Calculated properties

With r²SCAN+rVV10, we obtain for Fr2CuBrCl3 in I4mm a Cu 3d PDOS per atom integrated over occupied states of 9.4, a centre of gravity of the occupied Cu 3d states with respect to the Fermi energy of -2.38 eV, a Br 4p PDOS per atom integrated over occupied states of 5.6, a centre of gravity of the occupied Br 4p states with respect to the Fermi energy of -1.94 eV, a Cl 3p PDOS per atom integrated over occupied states of 5.7 and a centre of gravity of the occupied Cl 3p states with respect to the Fermi energy of -2.24 eV.
With r2SCAN, we obtain for EuPt2Si2 in I4/mmm an imaginary dielectric function ε_2 (interband only) at 0.5 eV of 95, an imaginary dielectric function ε_2 (interband only) at 0.75 eV of 60, an imaginary dielectric function ε_2 (interband only) at 1 eV of 36, an imaginary dielectric function ε_2 (interband only) at 1.25 eV of 25, an imaginary dielectric function ε_2 (interband only) at 1.5 eV of 18 and an imaginary dielectric function ε_2 (interband only) at 2 eV of 9.9.
With HSE06, we obtain for BiPt2Te3 in P-3m1 a theoretical E_g of 0.0 eV.
Calculations on K2RuW3O12 in R-3m with HSE06 yield a theoretical E_g of 1.5 eV.